Relaxed structures from a DFT study of C on Si's site next to F on C's site in SiC (P63mc); 4H polytype, on the hexagonal site of Si and the quasi-cubic site of C

They can include metastable forms, forms that only their symmetry keeps from distorting, and reference structures, such as a clean host or a free molecule. Many lattices were held, and may come from another functional. Learned potentials proposed many of the starting structures, and made any amorphous part.

A supercell with the defect (80 C, 1 F and 79 Si atoms, charge +2, net moment 1 μB), relaxed in HSE06:
160
Lattice="-6.1558 10.6622 0 7.6948 -2.6655 -10.0772 -12.3116 -5.3311 0" pbc="T T T"
Si -6.145 -5.343 -10.07
Si -7.696 -2.651 -10.066
Si -1.537 -2.669 -10.074
Si -9.231 0.006 -10.071
Si -0.008 -0.016 -10.064
Si 1.546 2.675 -10.067
Si 0.008 5.322 -10.074
C 3.078 -0.029 -8.254
C -6.157 -5.33 -8.191
C -3.079 -5.33 -8.19
C -7.691 -2.666 -8.184
C -4.615 -2.667 -8.189
C -1.54 -2.659 -8.182
C 1.549 -2.665 -8.209
C 4.61 -2.667 -8.211
C -9.225 -0.002 -8.178
C -6.154 -0.008 -8.191
C -3.079 -0.006 -8.192
C -0.003 0 -8.18
C -10.773 2.665 -8.188
C -7.7 2.666 -8.19
C -4.617 2.667 -8.164
C -1.532 2.665 -8.189
C 1.543 2.661 -8.188
C -6.164 5.338 -8.195
C -3.069 5.333 -8.192
C 0.007 5.326 -8.186
Si -4.618 -6.221 -7.56
Si -6.153 -3.557 -7.557
Si -3.078 -3.556 -7.558
Si 0 -3.543 -7.569
Si -4.617 -0.895 -7.558
Si 1.539 -0.893 -7.572
Si 4.614 -0.895 -7.577
Si -9.239 1.775 -7.556
Si -6.182 1.757 -7.596
Si -3.054 1.758 -7.596
Si 0.005 1.775 -7.555
Si 3.081 1.76 -7.581
Si -7.701 4.446 -7.565
Si -1.531 4.444 -7.563
Si 1.548 4.442 -7.552
Si -4.618 4.481 -7.606
Si -3.076 7.114 -7.568
Si -0.001 7.108 -7.568
Si -7.687 -0.889 -7.539
Si -1.548 -0.886 -7.54
C -7.704 -6.217 -5.678
C -9.233 -3.557 -5.68
C -6.156 -3.558 -5.665
C -3.078 -3.556 -5.663
C -10.757 -0.884 -5.657
C -4.617 -0.898 -5.664
C 1.528 -0.879 -5.671
C -12.311 1.78 -5.669
C -9.224 1.78 -5.658
C -6.161 1.768 -5.659
C -3.073 1.773 -5.659
C -0.008 1.785 -5.659
C -10.774 4.442 -5.665
C -7.694 4.446 -5.666
C -1.535 4.449 -5.665
C -4.617 4.479 -5.678
C -6.158 7.123 -5.67
C -3.08 7.117 -5.67
C -7.662 -0.876 -5.627
C -1.571 -0.868 -5.628
Si -4.617 2.684 -5.485
Si -6.175 5.355 -5.056
Si -3.057 5.354 -5.055
Si -6.161 -5.334 -5.046
Si -10.767 -2.663 -5.046
Si -7.689 -2.669 -5.039
Si -4.618 -2.68 -5.039
Si -1.549 -2.656 -5.038
Si -12.295 0.008 -5.044
Si -9.211 0.004 -5.029
Si -6.103 -0.007 -4.984
Si -3.131 -0.003 -4.984
Si -0.016 0.009 -5.033
Si 3.072 0.003 -5.045
Si -13.848 2.675 -5.049
Si -10.77 2.668 -5.045
Si -7.697 2.679 -5.049
Si -1.533 2.683 -5.049
Si -9.24 5.333 -5.043
Si -4.619 8.011 -5.045
C -9.251 -5.325 -3.154
C -10.778 -2.663 -3.154
C -12.294 0.003 -3.152
C -13.847 2.676 -3.156
C -10.756 2.659 -3.152
C -7.641 2.66 -3.157
C -1.588 2.667 -3.157
C -12.318 5.323 -3.153
C -9.229 5.322 -3.15
C -6.152 5.362 -3.161
C -3.075 5.363 -3.16
C -7.704 8.01 -3.15
C -4.623 8.015 -3.154
C -7.692 -2.666 -3.15
C -4.618 -2.693 -3.15
C -9.172 0.006 -3.141
C -5.964 0.029 -3.051
C -3.269 0.034 -3.052
C -0.058 0.014 -3.144
F -4.616 3.031 -3.039
Si -10.797 -4.439 -2.519
Si -7.7 -4.446 -2.522
Si -12.301 -1.77 -2.517
Si -9.223 -1.776 -2.518
Si -6.136 -1.804 -2.505
Si -3.103 -1.797 -2.503
Si -13.82 0.917 -2.52
Si -10.737 0.886 -2.517
Si -7.608 0.881 -2.489
Si -1.621 0.887 -2.492
Si -15.39 3.565 -2.522
Si -12.304 3.554 -2.522
Si -9.23 3.552 -2.516
Si -6.292 3.681 -2.46
Si -2.935 3.685 -2.459
Si -10.778 6.202 -2.521
Si -7.715 6.246 -2.516
Si -4.615 6.258 -2.51
Si -6.168 8.898 -2.515
C -4.615 0.414 -2.363
C -4.615 0.784 -0.838
C -10.777 -4.443 -0.625
C -12.314 -1.78 -0.626
C -9.233 -1.778 -0.623
C -6.158 -1.806 -0.621
C -13.847 0.886 -0.627
C -10.766 0.883 -0.624
C -7.684 0.884 -0.61
C -1.545 0.886 -0.613
C -12.308 3.549 -0.621
C -9.226 3.545 -0.624
C -6.153 3.55 -0.638
C -15.388 3.552 -0.625
C -3.077 3.554 -0.639
C -13.853 6.211 -0.621
C -10.77 6.206 -0.62
C -7.687 6.211 -0.624
C -4.614 6.223 -0.621
C -9.225 8.857 -0.621
C -6.154 8.884 -0.62
Si -4.616 2.605 -0.09
Si -10.772 -2.669 -0.003
Si -7.703 -2.675 -0.009
Si -12.307 -0.003 -0.001
Si -6.152 -0.03 -0.026
Si -3.078 -0.03 -0.027
Si -13.851 2.663 -0.008
Si -10.771 2.656 -0.008
Si -15.396 5.328 -0.01
Si -12.314 5.324 -0.009
Si -9.229 5.324 -0.006
Si -10.769 7.983 -0.005
Si -6.156 10.659 0
